DFT results

crystal, space group, case, functional, remark, result
α-cristobalite SiO₂(101) surface with a single-silanol density of 4.9 nm⁻², -, "reaction O-Mn(C5H5)* + H2 → O-MnH* + CpH (co-reactant's ligand exchange; following O-H* + MnCp2 → O-Mn(C5H5)* + CpH; the grafted Mn is bonded to one O and one OH of the surface), lateral cell area of 1.63 nm²", rev-vdW-DF2//r2SCAN+rVV10, r2SCAN+rVV10 missed its lab check on barriers; a lower path may exist; a second program differs on some of this step's energies; the reference surface isn't in its lowest form; the reference surface relaxed to a lower form, "energy barrier measured from the adsorbed state 1.07 eV; energy of the transition state above the separated reactants 1.01 eV; energy barrier of the reverse surface reaction, from adsorbed products 0.63 eV; overall energy barrier including desorption (largest rise from any state to a later one) 1.17 eV"
the reaction SiH2Cl2* → SiHCl2* + H* on Ru/Si-terminated CsCl-type RuSi(110) precovered with 16.5 Ru per nm², -, 0.97 nm² cell, r2SCAN+rVV10//rev-vdW-DF2, the same calculation in rev-vdW-DF2 missed its lab check on clean surfaces' barriers; the surface itself rearranges; the program warned about an electronic state; no saddle was found on the path; it binds differently on the clean surface; further bonds break past the saddle, "coverage-induced shift of the proposed path's energy maximum (vs. clean surface, gas-phase reference) 0.45 eV"
SiC (silicon carbide), "P6₃mc, #186", "P dopant on the Si sublattice at the C core of the 90° Shockley partial on the basal plane, 4H polytype, Burgers vector 1/3⟨1-100⟩, line along ⟨11-20⟩, glide plane (0001), core structure: glide set, with the single-period reconstruction, one defect per 12.3 Å of line", HSE06 on r2SCAN geometries, "the same calculation in r2SCAN missed its lab check in Si; the clean core has a lower form, which was corrected for", "defect–dislocation interaction energy at defect charge q = +1, with attraction counted as positive 0.32 eV"
SiH₂CH₃ adsorbed on the Si-terminated (111) face of CoSi₂ after preadsorption of 1.8 PF₃ species per nm², -, lateral cell area: 1.12 nm², optB88-vdW//rev-vdW-DF2, the same calculation in rev-vdW-DF2 missed its lab check on clean surfaces, "formation energy w.r.t. CH₄(g) + SiH₄(g) + H₂(g) -0.51 eV; E_ads − E_ads(clean surface), positive if weaker 0.07 eV"
the gas-phase ion-pair formation e⁻ + V(NMe2)2 → V(NMe2)⁻ + NMe2⁺ (rearranged) + e⁻, -, -, B2GP-PLYP-D3(BJ)//ωB97X-D3(BJ), not checked against measurements, thermochemical threshold at 0 K 8.44 eV
antiparallel bilayer of CdI2-type CaBr2 midway between AbC AcB and AbC BaC stacking, -, "stacking listed bottom to top, anions in uppercase", HSE06-D3(BJ) on r2SCAN+rVV10 geometries, "not checked against measurements; sensitive to the layer spacing, which this method didn't relax", total energy relative to the AbC AcB stacking 21.67 meV per unit cell
amorphous InGaZnO₄, -, "In atom (bonded to 5 O; 2.74 Å from the defect) at an O vacancy holding one H (charge -1; as H on metal; the missing O was bonded to 1 Ga and 3 Zn; nearest metals Zn at 1.6 Å, Zn at 1.8 Å, Ga at 1.9 Å, Zn at 2.0 Å and In at 3.4 Å)", DFT (r2SCAN), "not checked against measurements; a learned potential made the glass; metals trap two of the electrons, and in HSE06 such forms are almost never as stable as charge +1; without the cell's charged background, about 0.2 eV higher per unit of positive charge; with the core hole its sign may differ", "In 1s binding energy shift without final-state effects, relative to the In average in the defect-free film 0.36 eV; initial-state contribution to the In 1s binding energy shift, referenced to the same atom with no defect present 0.05 eV"
amorphous Al₂O₃ slab carrying 7.2 F atoms per nm² of surface, -, "etch step *AlF + *O + HF(g) + HF(g) → *AlF-F + *O-H + HF(g) (HF splitting its H-F bond over AlF and O, with a second HF as the proton's relay), site with one Al atom bonded in the initial state to F at 1.78 Å and to O at 1.80, 1.88, 1.88 and 1.88 Å, surface supercell of 1.11 nm²", r2SCAN+rVV10, "not checked against measurements; a higher saddle may lie on the way; a lower path may exist; one patch of a glass that a learned potential made; one site of one small amorphous model; the surface is metastable, as it has a lower form", "activation energy Ea with respect to the adsorbed reactant state 0.54 eV; ΔETS vs. isolated reactants -1.67 eV; backward activation energy Ea,b (adsorbed products as reference) 0.34 eV"
hydroxylated w-ZnO(0001) with a bridging OH coverage of 5.6 nm⁻², -, "surface Zn atom (bonded to 3 O, and to O of the adsorbate; 1.4 Å below the adsorbate-free surface's top heavy atom) beside intact adsorbed acetylacetone (enol), at a coverage of 0.92/nm²", r2SCAN on r2SCAN+rVV10 geometries, "the slab has an unscreened polarization field; at best metastable, as a reacted form is lower; a bond of the surface opens", "ground-state Bader charge of Zn 1.28 e; final-state partial charge on Zn from Bader analysis, including the charge of the core hole 1.87 e"
a-Zr₂Al₂O₇, -, "reaction Al-O + H2 → Al-H + H-O of one molecule with one Al-O bond, on average for 3 bonds taken as representative", rev-vdW-DF2 on r2SCAN+rVV10 geometries, "barely checked against measurements; a learned potential made the glass; probably about 0.2 eV too low, to judge by coupled cluster on molecules; the search is unsure in glasses with a metal; many such bonds gave no path; at some sites the attacked bond doesn't fully break; at some sites a higher saddle may lie on the way", saddle-point energy (isolated molecule + pristine glass taken as zero) 2.17 eV
"amorphous mixed oxide of indium, gallium and zinc in the atomic proportions 2:3:1", -, "In atom (with a share of the trapped electrons; neighbours O at 2.19, 2.19, 2.32 and 2.42 Å; nearest metal Ga at 2.59 Å; 1.88 Å from the defect) at an O vacancy (charge 0; the missing O was bonded to 2 In, 1 Ga and 1 Zn; nearest metals In at 1.9 Å, Ga at 2.2 Å, Zn at 2.4 Å, In at 2.8 Å and Ga at 3.5 Å)", r2SCAN ΔSCF, not checked against measurements; a learned potential made the glass, In 3d core-level shift (CLS) from the mean In binding energy in the pristine film -0.19 eV
(V_O + Cl) near the interface of β-Ga₂O₃(2̄01) with overlying amorphous SiO₂, -, 1.0 Å into β-Ga₂O₃ from interface 1, HISS, one site in one model; not checked against measurements, "passivation reaction energy (negative if exothermic) exchanging atoms with Cl2 molecules (Fermi level at mid-gap of β-Ga2O3) -2.45 eV; passivation reaction energy (negative if exothermic) from HCl, releasing 1/2 H2 (Fermi level at mid-gap of β-Ga2O3) -1.43 eV"
tetragonal (P42/nmc) HfO2 with Gd on 12.5% of the cation sites and compensating vacancies on 3.12% of the O sites, -, "clamped to the polar phase's (111) plane at +2% biaxial strain, in its own lowest orientation, one quasi-random Hf28Gd4O62 cell", DFT-PBEsol, "the same calculation in r2SCAN+rVV10 missed its lab check; the tetragonal cell is distorted, and is tetragonal only on average", ΔE relative to the polar Pca2_1 film -17.9 meV per formula unit
polar orthorhombic (Pca21) Hf0.5Zr0.5O2 with Ba on 3.12% of the cation sites and compensating vacancies on 1.56% of the O sites, -, "(001) film at +2% biaxial strain, one quasi-random Zr16Hf15BaO63 cell, lowest unconstrained path found for polarization reversal in 32 formula units", r2SCAN+rVV10, -, volume per cation at the transition state 35.03 Å^3; calculated band gap Eg (at the transition state) 4.06 eV
Bi₃SbTe₆, "R3̄m, #166", "Wᵢ, alloy with an ordered atomic arrangement", hybrid DFT (HSE06), -, "r_min(W–Te), charge state q = +3 2.81 angstrom; r_min(W–Sb), charge state q = +2 2.72 angstrom; r_min(W–Sb), charge state q = +1 2.67 angstrom; r_min(W–Sb), charge state q = 0 2.63 angstrom"
zinc-blende indium phosphide, -, "O(P)-V(In) associate, charge -1, spin 1/2, about Cs symmetry, nucleus: In with 4 P at 2.53 to 2.60 Å, 6.36 Å from the atom with the most spin, mean of 2 alike", PBEsol on HSE06 geometries, -, atomic spin population (Voronoi partitioning) 0.010 electrons